Computed values

Calculations on H_i in a-In-Ga-Zn-O (In:Ga:Zn = 10:1:1) (independent structural model 7 with 177 atoms) with HSE06 (remark: a learned potential made the glass; not checked against measurements; the RPA puts such levels lower in energy) yield a (+1/-1) transition level below the conduction band minimum (most stable site for each charge state, hydride only for charge -1) of -1.03 eV and a trap depth below E_C of the (+1/-1) level, with the energetically preferred site taken for each charge of -0.70 eV.
Calculations on Mo self-diffusion along the Σ13 (510)[001] symmetric tilt grain boundary in bcc Mo with PBEsol (remark: the same calculation in r2SCAN missed its lab check; may depend on the cell's width) yield a total activation energy for diffusion along [1-50] of 3.64 eV and an activation energy in the easiest direction minus the bulk value of -2.31 eV.